| Crystal | Space group | Case | Method | d(Cd–O) for the 6 closest O atoms [Å] | Radial force constant k_r between Cd and each of its 6 nearest O neighbours [eV/Å²] |
|---|---|---|---|---|---|
| magnesium monoxide | Fm3̄m | Cd_Mg, electrically neutral | hybrid DFT (HSE06) | 2.22 | 5.6 |